Calculated properties

| Formula | Symmetry | Case | measured | Method | Remark | Result |
|---|---|---|---|---|---|---|
| Cu1 Ta2 W2 | #139 | - | - | r²SCAN+rVV10 | - | density of states within about 0.2 eV of the Fermi energy 0.609 states/eV per atom |
| O7 Si2 V1 Zr1 | #5 | FM spin arrangement | - | RS-DDH | - | highest spin moment of any atom 2.659 μ_B |
| Ga3 La4 Sn1 | #25 | - | - | r2SCAN | - | density of states within about 0.2 eV of the Fermi energy 0.843 states/eV per atom |
| HfZr4N5 | I4/mmm | +1.2% biaxial strain in the (001) plane | - | r2SCAN | - | strain component in the direction normal to (001) -0.605 % |
| AgInSe2 | P3m1 | - | - | WC | - | mean carrier speed at the Fermi energy 2.872 10⁵ m/s |
| C2H12Ga2N2 | #14 | 1 GPa | - | rVV10 | doubtful | reciprocal of the direction-averaged inverse hole effective mass 1.919 m₀ |
| As1 Br2 F1 | #8 | constrained to the AsFCl2 lattice | - | LDA | - | calculated VBM–CBM gap 2.32 eV |
| Al3 In2 N5 | #12 | (001)-plane biaxial strain: +2%, cell clamped out of plane | - | TM | - | electron band mass 0.19 m₀ |
| Te4 Ti2 V1 | #2 | ε_biax = +0.8% in the (001) plane | - | r2SCAN | - | magnetic moment 0.29 μ_B/atom |
| Al1 Na1 S2 | #166 | constrained to the AgAlS2 lattice | - | r2SCAN | doubtful | reciprocal of the direction-averaged inverse hole effective mass 0.805 m₀ |
| As4 La8 P1 Sb3 | #139 | +4.5% strain applied along the [001] axis | - | PBEsol | - | energy difference ΔE with respect to the unstrained lattice 24.02 meV per atom; σ (uniaxial, tension positive) 5.290 GPa |
| Ge3 Ru4 V1 | #139 | - | - | SCAN | - | magnetic moment 0.11 μ_B/atom |
| O6 Ru1 Sr1 Te1 | #149 | - | - | SCAN0 | - | calculated VBM–CBM gap 3.17 eV |
| CHN5O3 | Cc | -2.4% uniaxial strain along [001], other dimensions held | - | DD-r²SCANH | - | calculated VBM–CBM gap 6.96 eV |
| Y2W | I4/mmm | at 2 GPa | - | TM | - | V/N 24.9 Å³ per atom |
| Cs2RbIrF6 | I4/m | - | - | PET-OMat-S (machine-learned potential) | without LO-TO splitting | highest-frequency Γ mode without LO–TO splitting 523 cm-1 |
| Fe7 Hf2 | #12 | - | - | PBEsol | - | calculated VBM–CBM gap 0.00 eV |
| wurtzite ZnTe | P63mc | -1% uniaxial strain along [11-20] | unstrained ZnTe (cubic (Td), F-43m): electron mass 0.12 m_e (single crystal) | AM05 | - | electron band mass 0.09 m₀ |
| Ag1 In1 Sc4 Zn2 | #166 | - | - | AM05 | - | calculated VBM–CBM gap 0.00 eV |
| Fe5Mn3 | I4/mmm | - | - | PBEsol | - | a 3.929 Å; cell parameter along the c axis 11.07 Å; crystallographic density Dx 8.627 g/cm^3; mean nearest-neighbour distance 2.400 Å |
| Ca1 I3 In1 | #160 | - | - | PET-OMAD-S (machine-learned potential) | - | formation energy from the elements -1.20 eV atom⁻¹ |
| Fe1 La2 Rh4 Sb3 | #115 | constrained to the La2Rh4FeAs3 lattice | - | PBEsol+DMFT | - | max. long-lived d moment (PM state) 2.502 μ_B; largest unscreened (instantaneous) d-shell local moment 2.727 μ_B |
| Ag6 Cu2 In1 | #71 | - | - | r²SCAN+rVV10 | - | density of states within about 0.2 eV of the Fermi energy 0.269 states/eV per atom |
| Bi2 Sb1 Zr3 | #63 | -4.5% strain applied along the [010] axis | - | r2SCAN | - | density of states within about 0.4 eV of the Fermi energy 0.601 states/eV per atom; energy difference ΔE with respect to the unstrained lattice 29.71 meV per atom; σ (uniaxial, tension positive) -8.887 GPa |
| F6 K1 U1 | #148 | - | - | SevenNet-0 (machine-learned potential) | - | elastic stiffness coefficient c44 2.91 GPa; VRH Poisson's ratio 0.395; speed of sound (longitudinal, polycrystalline) 2.030 km s⁻¹; shear sound speed (polycrystalline) 0.848 km s⁻¹; Debye temperature ΘD from the average sound velocity 109.0 K |
| Ga1 Ni3 | #139 | +1.5% strain applied along the [110] axis | - | SOGGA11 | - | mean carrier speed at the Fermi energy 1.564 10⁵ m/s; energy difference ΔE with respect to the unstrained lattice 0.631 meV per atom; σ (uniaxial, tension positive) 1.603 GPa |
| Fe1 In1 Ru1 Ta1 | #216 | - | - | HISS | - | calculated VBM–CBM gap 1.53 eV |
| Ge1 O4 Sn1 | #82 | - | - | HSE06 | doubtful: two programs disagree under PBEsol | cell parameter along the c axis 7.920 Å |
| C23H11F5Te2S2 | #2 | - | - | rVV10 | doubtful | a 8.499 Å |
| Ge2 Pt1 Ti1 | #26 | -1.5% strain applied along the [010] axis | - | r2SCAN | - | calculated VBM–CBM gap 0.00 eV |
| Cs2In3I2Br3 | C2/m | - | - | SevenNet-0 (machine-learned potential) | doubtful: it relaxed to a cell whose proportions differ from the given one's by over 8%; without LO-TO splitting | highest-frequency Γ mode without LO–TO splitting 88 cm-1 |
| In4NPAs2 | P3m1 | at 1 GPa | - | HSE06 | - | density of states within about 0.2 eV of the Fermi energy 0.048 states/eV per atom |